## TiTaRe₂ [Pmmm, #47], +2% (010) biaxial strain
r²SCAN results
DOS within ~0.2 eV of E_F: 0.468 states/eV per atom

## Ta₂HfSi₆ [C222, #21]
GGA-PBEsol results
DOS within ~0.2 eV of E_F: 0.209 states/eV per atom

## VWCO [P3m1]
GGA-PBEsol results
DOS within ~0.2 eV of E_F: 0.877 states/eV per atom
Fermi-surface average of v_F: 1.887 10⁵ m/s

## ordered NiGe₀.₅Si₀.₅ [Pmn2₁, #31], -3.6% strain applied along the [100] axis
r²SCAN results
DOS within ~0.2 eV of E_F: 0.319 states/eV per atom

## AgIn₂Sn₂ [I4/mmm, #139], +2% strain applied along the [110] axis
r²SCAN+rVV10 results
DOS within ~0.2 eV of E_F: 0.405 states/eV per atom

## Cu₂MnSnTe₄ [I-42m, #121]
GGA-PBE results
DOS within ~0.2 eV of E_F: 0.267 states/eV per atom
spin polarization near E_F: -0.52 %
largest atomic spin magnetic moment: 4.049 μ_B

## Sc₃Y₂N₅ [I4/mmm, #139], same cell size and shape as Sc₃In₂N₅
optB86b-vdW results
DOS within ~0.2 eV of E_F: 0.025 states/eV per atom

## ordered Sr₀.₅Ca₀.₅CuSb [P-3m1, #164]
PBE+D4 results
remark: doubtful
DOS within ~0.2 eV of E_F: 0.072 states/eV per atom

## WC-type niobium nitride [P-6m2, #187]
GGA-PBE results
DOS within ~0.2 eV of E_F: 0.114 states/eV per atom

## Ru₂Co₂CuAl₃ [P2/m, #10]
GGA-PBE results
DOS within ~0.2 eV of E_F: 0.958 states/eV per atom

## BaTaNb₂O₆ [Cm, #8]
DFT-LDA results
DOS within ~0.2 eV of E_F: 0.322 states/eV per atom

## GeSi3C3Sn [Pm], -1.6% biaxial strain in the (010) plane
WC results
DOS within ~0.2 eV of E_F: 0.061 states/eV per atom

## ZrSi₄C₃Ge₂ [P3m1, #156]
GGA-PBEsol results
DOS within ~0.2 eV of E_F: 0.272 states/eV per atom

## CoNiGeSi [P21], +3% uniaxial strain along [010], other dimensions held
GGA-PBE results
DOS within ~0.2 eV of E_F: 0.481 states/eV per atom

## Fe₃Co₃Mg₂C₂ [P4mm, #99]
GGA-PBE results
DOS within ~0.2 eV of E_F: 0.700 states/eV per atom
spin polarization near E_F: -67.59 %
largest atomic spin magnetic moment: 1.413 μ_B

## NaGaSSe [R3m]
PBE+D3(BJ) results
DOS within ~0.2 eV of E_F: 1.067 states/eV per atom
Fermi-surface average of v_F: 2.523 10⁵ m/s